Simulation summary

* gas-phase dissociation TaF5(SMe2) → TaF5 + Me2S: r2SCAN-D4//ωB97X-D3(BJ) (remark: not checked against measurements) bond dissociation energy at 0 K 0.99 eV
* AsH3 adsorbed on chlorinated monoclinic HfO2(-111), with 2.3 terminal Cl and 6.9 bridging Cl per nm², coverage 0.76 per nm², intact: RPBE-D3//r2SCAN+rVV10 (remark: not checked against measurements) adsorption energy (negative if bound) -0.24 eV
* amorphous ternary oxide containing indium and zinc in a mole ratio of 1 to 2, O atom (bonded to 2 In and 2 Zn; 3.27 Å from the defect) at an O vacancy (charge 0; the missing O was bonded to 2 In and 2 Zn; nearest metals In at 1.5 Å, Zn at 1.9 Å, In at 2.6 Å, Zn at 3.0 Å and Zn at 3.0 Å): LAK on r2SCAN geometries (remark: such values missed their lab check; a learned potential made the glass) quadrupole coupling C_Q of ¹⁷O -2.97 MHz
* AsCu2 (No. 129): HSE (remark: not checked against measurements) Fermi surface area summed over both spins 28.6 Å⁻², mean Fermi velocity 10.1 ×10⁵ m/s, density of states at the Fermi level 0.256 states/(eV atom)
* amorphous form of InGaZnO4, O atom (neighbours Ga at 1.82 Å (which has 4 O), Zn at 1.97 Å (3 O), In at 2.09 Å (5 O); 2.41 Å from the defect) at an O vacancy (charge 0; the missing O was bonded to 1 In, 1 Ga and 1 Zn; nearest metals Zn at 1.7 Å, Ga at 1.7 Å, In at 2.5 Å, Ga at 2.6 Å and In at 2.9 Å): r2SCAN with a full core hole (remark: such values missed their lab check; a learned potential made the glass; includes a lasting rearrangement of the glass) shift of the onset of the O K-edge absorption (relative to the same atom without the defect) -0.32 eV, shift of the centroid of the O K-edge absorption (relative to the same atom without the defect) 0.23 eV
* ZnTe (F-43m), slip by 1/2[1-10] on (111), in the shuffle set, with 2×10²⁰ free holes per cm³: LDA on r2SCAN geometries (remark: not checked against measurements) unstable stacking fault energy (relaxed only along the normal) 765 mJ/m²
* RhSi (Pnma), free-standing 0.58 nm diameter [010] nanowire, 6 atoms per repeat, as Rh3Si3: PBEsol on rescaled r2SCAN geometries (remark: this method missed its lab check on elements' work functions) work function 4.34 eV
* Si dangling bond (backed by three N) with P in place of the Si near the interface of Si3N4 on the polar faces of GaN, interface 2, GaN (000-1) (N face)/amorphous Si3N4, d = 1.0 Å into the Si3N4: HSE (remark: one site in one model; the glass itself may hold the carrier; this method missed its lab check) transition level above valence band of GaN (0/-1) 3.12 eV
* amorphous Si3N4 with 4.3 NH2 and 4.3 NH per nm², reaction Mo(CO)6 → Mo(CO)5* + CO at a full inhibitor layer of hexafluoroacetylacetone (enol) (bound by Hhfac + NH2* → C5HO2F6* + NH3; 1.7 per nm²), 1.16 nm² cell, gas at 10 Pa: transition-state theory on optB88-vdW//r2SCAN+rVV10 (remark: not checked against measurements; its edge-sharing tetrahedra may be unusually reactive; one patch of a glass that a learned potential made; the slab has a lower form; with estimated vibrations) log10 of the net rate per site in s⁻¹, ignoring competing reactions (150 °C) -17.8, log10 of the net rate per site in s⁻¹, ignoring competing reactions (250 °C) -14.4, log10 of the net rate per site in s⁻¹, ignoring competing reactions (350 °C) -12.1
* bare (100) face of TiN, Cl atom (in Cl3Si; bonded to Si) of reacted SiCl4 (split into Cl3Si (on Ti) and Cl (on Ti)), at a coverage of 0.86/nm²: r2SCAN ΔSCF on r2SCAN+rVV10 geometries (remark: not checked against measurements; other products may be lower; a charge-transfer final state, so the main line may lie higher) core-level Cl 2p3/2 binding-energy shift (relative to Cl bonded to Si in gaseous SiCl4, after adding the adsorbate-free surface's work function) -4.23 eV, final-state (screening) part of the Cl 2p3/2 shift (relative to Cl bonded to Si in gaseous SiCl4, after adding the adsorbate-free surface's work function) -2.00 eV
* ZrO2 in the polar orthorhombic Pca2_1 phase, coherent (nucleation-free) switching with polar-spacer role reversal, (111) film, -3% biaxial strain: r²SCAN (remark: the same calculation in r2SCAN+rVV10 missed its lab check; real films switch at far lower fields) intrinsic coercive field from the path's steepest slope (forward) 9.6 MV/cm, intrinsic coercive field from the path's steepest slope (backward) 9.7 MV/cm
* Al2Cu (No. 140), Cu-site Pd (Pd_Cu): RPBE + defect scattering theory (remark: not checked against measurements) residual resistivity in the dilute limit (averaged over directions) 1.07 μΩ cm per at.%
* Pca21 Hf0.5Zr0.5O2(001) capacitor with NiO2-terminated LaNiO3(001) electrodes under short-circuit boundary conditions, 8 cation planes thick, ordered alloy, cubic perovskite LaNiO3 strained to fit the film, abrupt single-domain model, polarization counted from cubic fluorite: LDA on r2SCAN+rVV10 geometries (remark: the same calculation in HSE06 missed its lab check; the electrode is strained by up to 6.2%; an electrode reconstructed; a band edge is near the Fermi level in r2SCAN+rVV10, so carriers may spill into the film) electron barrier (interface that the polarization points away from) 3.92 eV, electron barrier (interface that the polarization points toward) 3.71 eV, hole barrier (interface that the polarization points away from) 0.07 eV, hole barrier (interface that the polarization points toward) 0.28 eV
* O interstitial solute at the 64° (8 -9 1 12)/(3 2 -5 -18) asymmetric GB in hcp-Ru, number 116 of 159 candidate sites, most stable first, ranked by a machine-learned force field, solute areal density 0.8 nm⁻²: PBEsol + Landauer transport (remark: the same calculation in r2SCAN missed its lab check on pure metals' clean boundaries) specific resistance added to the clean boundary's 0.071 fΩ m², specific resistance 0.762 fΩ m², mean electron reflection probability (incident from the (8 -9 1 12) grain) 55.8 %, mean electron reflection probability (incident from the (3 2 -5 -18) grain) 57.6 %, Landauer conductance per area 0.7437 ×10¹⁵ S/m²
* gaseous TiCpCl3, name: trichloro(cyclopentadienyl)titanium: binary-encounter-Bethe (BEB) theory on Hartree-Fock orbitals with an ωB97M-V threshold (remark: not checked against measurements; Hartree-Fock's electronic state may differ from DFT's) total electron-impact ionization cross section at 70 eV 22.0 Å², total electron-impact ionization cross section at 100 eV 21.4 Å², total electron-impact ionization cross section at 200 eV 17.0 Å², total electron-impact ionization cross section at 500 eV 9.93 Å², total electron-impact ionization cross section at 1000 eV 6.02 Å²
* free pair of neutral nitrogen and mercury atoms, lowest-lying state found, measured from the free-atom dissociation limit: scalar-relativistic PBE0 (remark: not checked against measurements) interaction energy (1.8 Å apart) 1.390 eV, interaction energy (2 Å apart) 0.463 eV, interaction energy (2.2 Å apart) 0.155 eV, interaction energy (2.4 Å apart) 0.055 eV
* clean copper (111) surface, reaction [C4H9S]* + Hf(OtBu)4 → OtBu* + [C4H9S]Hf(OtBu)3* (Hf(OtBu)4 = tetrakis(tert-butoxo)hafnium) at a full inhibitor layer of butanethiol (bound by BuSH → C4H9S* + ½ H2; 6.1 per nm²), less one molecule per cell,, 1.48 nm² of surface per supercell: optB88-vdW//r2SCAN+rVV10 (remark: not checked against measurements; a product has no bond to the surface, and might desorb; a surface atom is drawn up, over an unknown barrier; the separated products may be too high) reaction energy (from the separated reactants to the separated products) 3.80 eV
* oxidation of the Si–Si bond in the silicon cluster model Si(SiH3)F2-SiH3 by HO2⁻ in aqueous solution, stepwise oxidation mechanism, 3 additional explicit waters, etchant concentration 1 mol/L: r2SCAN-D4/SMD//B3LYP-D4 (remark: this method missed its lab check) Gibbs energy barrier at 25 °C (largest rise from the reactants or any minimum reached first) 20.9 kJ/mol, log10 of the Eyring rate per bond in s⁻¹ (25 °C, 1 mol/L of etchant) 9.1
* anatase TiO2(101) fluorinated to 10.3 F per nm², reaction Ti* + 4 F* + 3 Sn(acac)2(g) → Ti vacancy + TiF(acac)3(g) + 3 SnF(acac)(g) at a top Ti atom (originally bonded to 4 O and 2 F), periodic surface cell, 1.16 nm² in area: rev-vdW-DF2//r2SCAN+rVV10 (remark: r2SCAN+rVV10 missed its lab check on which materials etch) overall reaction energy per atom removed 3.06 eV
* zinc blende Al0.67Sc0.33N doped with Ti on 12.5% of cation sites, charge-compensated by cation vacancies on 4.17% of cation sites, zero external stress, random alloy modelled by one Al24Sc16Ti6N48 SQS: r2SCAN+rVV10 (remark: not checked against measurements) lattice constant a 4.574 Å
* interstitial H2 molecule in 1:3:2 amorphous In-Ga-Zn oxide (ratio In:Ga:Zn), void-adjacent site average: DD-PBE0 (remark: a learned potential made the glass; not checked against measurements) lowest single-hop barrier (charge 0, from H2 to one H on metal and a hydroxyl) 0.84 eV, lowest single-hop barrier (charge 0, H2 moves to another place) 0.94 eV
* InF3(01-12), reaction In(NMe2)2* + F* + Ga(NMe2)3(g) → In(NMe2)3* + GaF(NMe2)2(g) at a top In atom (originally bonded to 6 F), 1.17 nm² cell: ωB97M-V//r2SCAN+rVV10 (remark: not checked against measurements; a state may be metastable) reaction energy of the ligand's uptake 0.17 eV
* CH3CHCH2(ads) → CH3CHCH(ads) + H(ads) on Si-terminated IrSi(011) (axes b < a < c): harmonic transition-state theory on r2SCAN+rVV10//rev-vdW-DF2 (remark: the same calculation in rev-vdW-DF2 missed its lab check on barriers) log10 of the forward rate constant in s⁻¹ (200 °C) 5.3, log10 of the forward rate constant in s⁻¹ (300 °C) 6.7, log10 of the forward rate constant in s⁻¹ (400 °C) 7.6, log10 of the backward rate constant in s⁻¹ (300 °C, per site at unit coverages) 6.2, log10 of the reaction probability per collision from the gas (300 °C) -0.1
* gaseous Co(SiH3)(CO)3, name: tricarbonyl(silyl)cobalt: ωB97M-V//ωB97X-D3(BJ) electronic energy of the triplet relative to the singlet 0.33 eV